DFT results

We ran PBEsol+D3(BJ) on aluminum at the germanium position (4-fold site) in MgGe<sub>2</sub>O<sub>5</sub> (C2/c) (1 in 8) (remark: doubtful) and found that its net magnetic moment of the simulation cell (spin only) is 0.339 μB and its highest spin moment of any atom is 0.104 μB.
When Cr4CoGaS8 (F-43m) is calculated with PBEsol+DMFT, the maximum dynamically screened moment of a d shell in the paramagnetic state is 3.207 μB and the largest equal-time local magnetic moment of any d shell is 3.418 μB.
We ran DFT (LDA) on cadmium at the magnesium position (13-fold site) in anticotunnite dimagnesium silicide (1 in 32) (remark: doubtful: it includes the strain energy of another functional's geometry) and found that its substitution energy E<sub>sub</sub> is 0.41 eV.
When Sc<sub>5</sub>GeS<sub>5</sub> (C2/m) is calculated with r2SCAN+D3(BJ)-ATM, the V/N is 19.6 Å³ per atom.
We ran DFT-HSE06 on tungsten at the molybdenum position in Pt<sub>2</sub>Mo<sub>3</sub>N (P4<sub>1</sub>32) (1 in 12) and found that its calculated ε(lowest unoccupied) − ε(highest occupied) is 0.000 eV.
When the (10-10) surface plane of Ni<sub>3</sub>Ti<sub>3</sub>Ge<sub>2</sub>Si (P-62m) (21.3 Å film) is calculated with DFT-r2SCAN, the surface formation energy is 2.37 J m-2.
We ran DFT (LDA) on a neutral vacant zinc site (site 2 of 3) in Zn<sub>3</sub>Cd<sub>5</sub>S<sub>8</sub> (P3m1) (48-atom cell, from the pure elements) (remark: doubtful: it includes the strain energy of another functional's geometry) and found that its ΔE<sub>f</sub> is 4.19 eV.
We ran DFT-r2SCAN on a neutral Bi vacancy in Pd6ZnBi (P4/mmm) (32-atom cell) and found that its electronic density of states near the Fermi level (within about 0.4 eV) is 0.780 states/eV per atom.
When tellurium at the iodine position in SrHOI (P6<sub>3</sub>mc) (1 in 8) is calculated with DFT-PBEsol (remark: doubtful: the moment doesn't fit the electron count, so bands are partly filled on this k-mesh), the calculated maximum gap around the Fermi energy is 2.633 eV and the calculated ε(lowest unoccupied) − ε(highest occupied) is 0.000 eV.
When Ta substituting for Nb in Nb2Ru6B (Fm-3m) (1 in 8) is calculated with DFT-r2SCAN, the substitution energy E<sub>sub</sub> is -0.19 eV.
When the (11-20) surface plane of VNb<sub>2</sub>TaN<sub>4</sub> (P3m1) (4.3 Å film) is calculated with DFT-PBEsol (remark: doubtful: the cells may be in different spin or electronic states, so their differences needn't come from the stated change), the electronic density of states near the Fermi level (within about 0.2 eV) is 0.787 states/eV per atom.
We ran DFT-r2SCAN on a neutral vacant cadmium site in CdPbSrO<sub>2</sub>Cl<sub>2</sub> (Cm) (28-atom cell, from the pure elements) and found that its ΔE<sub>f</sub> is 4.74 eV.
We ran DFT-r2SCAN on Mg8Bi (I4/mmm) and found that its electronic density of states near the Fermi level (within about 0.4 eV) is 0.376 states/eV per atom.
We ran rev-vdW-DF2 on a neutral interstitial hydrogen atom in PtSnSSe<sub>3</sub> (P3m1) (24-atom cell, from the pure elements) and found that its ΔE<sub>f</sub> is 0.44 eV.
When Be<sub>13</sub>AsTe<sub>12</sub> (P1) (close pair) is calculated with MS-B86bl, the calculated maximum gap around the Fermi energy is 1.822 eV and the calculated ε(lowest unoccupied) − ε(highest occupied) is 0.000 eV.
When the (11-20) surface plane of NbZrHf<sub>2</sub>N<sub>4</sub> (P-6m2) (4.6 Å film) is calculated with DFT-HSE06, the electronic density of states near the Fermi level (within about 0.2 eV) is 0.522 states/eV per atom.
When phosphorus at the germanium position (site 9 of 12) in SnGe<sub>12</sub>Si<sub>3</sub> (Pm) (1 in 24) is calculated with DFT-HSE06, the substitution energy E<sub>sub</sub> is 0.70 eV.
When CuLaO<sub>3</sub> (R-3c) is calculated with HISS+SOC, the electronic density of states near the Fermi level (within about 0.4 eV) is 0.167 states/eV per atom.
We ran DFT-PBEsol on the (1 1 0) surface plane of MoTiN (I4<sub>1</sub>md) (7.4 Å film) and found that its workfunction is 3.56 eV.
We ran vdW-DF-cx on hafnium at the tantalum position (site 1 of 2) in MoW<sub>5</sub>Ta<sub>4</sub> (P4/mmm) (1 in 16) (remark: doubtful: it includes the strain energy of another functional's geometry) and found that its substitution energy E<sub>sub</sub> is 0.64 eV.
When the (1 0 0) surface plane of CoLa<sub>4</sub>Te<sub>2</sub> (I4/mmm) (9.7 Å film) is calculated with r2SCAN+rVV10 (remark: doubtful: it includes the strain energy of another functional's geometry), the surface formation energy is 0.73 J m-2.
When a freestanding sheet of SbSeCl (P2<sub>1</sub>/m) (2 layers) is calculated with PBEsol+D3(BJ), the direction-averaged hole mass m<sub>h</sub> (harmonic mean) is 1.229 m0.
When a neutral Sb-on-Te antisite (site 3 of 8) in Bi2Sb4SeTe8 (P3m1) (45-atom cell, from the pure elements) is calculated with HSE06+D3(BJ) (remark: doubtful: it includes the strain energy of another functional's geometry), the ΔE<sub>f</sub> is 1.25 eV.
We ran DFT-r2SCAN on nickel at the palladium position in PdPtSi (Pnma) (1 in 8) and found that its electronic density of states near the Fermi level (within about 0.4 eV) is 0.189 states/eV per atom.
When La2Ni3PtSi3Ge (P-4m2) is calculated with r2SCAN+rVV10, the electronic density of states near the Fermi level (within about 0.4 eV) is 0.543 states/eV per atom and the ΔH<sub>mix</sub> relative to La<sub>2</sub>Ni<sub>3</sub>PtGe<sub>4</sub> (P-4m2) and La<sub>2</sub>Ni<sub>3</sub>PtSi<sub>4</sub> (P-4m2) is 2.650 meV atom⁻¹.
We ran DFT-r2SCAN on antimony at the niobium position in a sheet of NbOBr<sub>2</sub> (niobium oxydibromide) (1 in 8) (remark: doubtful) and found that its calculated maximum gap around the Fermi energy is 0.668 eV.
When the (010) surface of TaW2Mo (Imm2) (6.7 Å film) is calculated with DFT-PBEsol, the surface formation energy is 3.42 J m-2.
When the (1 1 0) surface plane of CuNi<sub>2</sub>Ti (P4/mmm) (6.4 Å film) is calculated with DFT-r2SCAN, the mean nearest-neighbour (NN) spacing is 2.442 Å, the film thickness (nucleus to nucleus) is 4.372 Å and the shortest interatomic distance is 2.379 Å.
We ran DFT (LDA) on the (1 1 0) surface plane of Zn<sub>2</sub>NiFe (P4/mmm) (3.7 Å film) and found that its calculated energy band gap is 0.00 eV.
When a freestanding sheet of GeGaSbSe (P3m1) (2 layers) is calculated with rVV10 (remark: doubtful: the gap is so narrow that the bands may be inverted), the direction-averaged hole mass m<sub>h</sub> (harmonic mean) is 0.166 m0.
When indium at the aluminum position in AlGaCa<sub>2</sub> (Cmcm) (1 in 8) is calculated with r2SCAN+SOC (remark: doubtful: it includes the strain energy of another functional's geometry), the substitution energy E<sub>sub</sub> is -0.28 eV.
When the (1 1 0) surface plane of Al<sub>5</sub>GaFe<sub>4</sub> (P4/mmm) (8.2 Å film) is calculated with DFT-HSE06, the calculated energy band gap is 0.00 eV.